DFT results

Crystal	Symmetry	Functional	Remark	Formation energy [eV atom⁻¹]
MnFe3Co3	Fmm2	MS-B86bl	doubtful: it includes the strain energy of another functional's geometry	-0.03
Co5Ni2Si2Ge2	P3m1	mBEEF	doubtful: it includes the strain energy of another functional's geometry	-0.27